cubic BeIn5O8 (space group F-43m)
functional: r²SCAN
ρ_calc: 6.636 g/cm³
mean nearest-neighbour distance: 2.021 Å
a-axis length: 8.929 Å
avg. NN distance at the Be site (4 neighbors): 1.829 Å

trigonal VPtSe2Te2 (space group P-3m1), same cell size and shape as TaPtSe2Te2
functional: rVV10
calculated electronic band gap: 0.00 eV